DFT results

r2SCAN+rVV10 gives CaPd6Sn4 (space group R-3m) a density of 9.49 g/cm³, an energy above competing phases of 79 meV/atom, a cohesive energy of 4.45 eV/atom and a states at Fermi level of 0.53 per eV per atom.